First-principles data

| Compound | Symmetry | Case | Functional | Remark | Result |
|---|---|---|---|---|---|
| Cd₂CoPtN | P4/mmm | - | HSEsol | - | computed E_gap 0.00 eV |
| Ba5SrTi4O14 | Amm2 | at 4.5 GPa | PBEsol+U | - | electron effective mass m* 0.65 m0 |
| Hg₂Cd₅S₇ | I4̄m2 | - | DD-r2SCANH+SOC | - | computed smallest valence-to-conduction band gap at the same k-point 1.733 eV |
| Ru₄CuAl₅ | P4/mmm | - | LDA (VWN) | - | density of states within about 0.2 eV of the Fermi energy 0.607 states/eV per atom |
| NaSbTe₂ | R3m | - | PBEsol | - | direction-averaged hole mass m_h (harmonic mean) 0.497 m0; Voigt–Reuss–Hill shear modulus 14.02 GPa; Young's modulus (Voigt–Reuss–Hill average) 36.61 GPa; elastic tensor component C11 56.67 GPa; elastic tensor component C12 21.09 GPa |
| B₂PN | Amm2 | - | LDA | without LO-TO splitting | highest phonon wavenumber at q = 0 (without LO–TO splitting) 1278 cm^-1 |
| Ti₂MoTe₆ | C2/m | - | rVV10 | - | cell volume per atom 27.9 Å3/atom |
| GeH₃Br | Cmc2₁ | - | r2SCAN+D3(BJ) | - | computed smallest valence-to-conduction band gap at the same k-point 4.657 eV |
| ZnSc₂SnN₄ | Pm | on the lattice of ZnGa2SnN4 | PBEsol | - | computed E_gap 1.17 eV |
| SrPtGe₃ | I4mm | - | rev-vdW-DF2 | - | cell volume per atom 21.5 Å3/atom |
| Pb4SnS2Se3 | R3m | - | r²SCAN | - | a-axis length 4.288 Å; c-axis lattice parameter 52.53 Å; calculated density 7.435 g/cm³; avg. NN distance r_NN 3.010 Å |
| LiBSe₂ | I4̄2d | -1% uniaxial strain along [001] | LDA | - | strong optical absorption onset E_onset at 10 μm⁻¹ 3.715 eV; reflectance (589 nm) 23.26 %; refractive index n (λ = 589 nm) 2.863; extinction coefficient at 589 nm 0.000; refractive index n (λ = 193 nm) 2.273; extinction coefficient at 193 nm 2.335 |